With r2SCAN, we obtain for an O atom (bonded to 3 In and 1 Zn; 3.37 Å from the defect) at an O vacancy holding two H (charge 0; as two H on metals; the missing O was bonded to 2 In and 1 Ga; nearest metals Ga at 1.9 Å, In at 2.0 Å, In at 2.5 Å, Zn at 3.1 Å and Ga at 3.4 Å) in amorphous InGaZnO4 (cooled at 3 K/ps) (remark: not checked against measurements; a learned potential made the glass; with the core hole its sign may differ) an initial-state O 1s binding-energy shift (relative to its element's mean in the defect-free film) of 0.26 eV and an initial-state O 1s binding-energy shift (relative to the same atom without the defect) of 0.10 eV.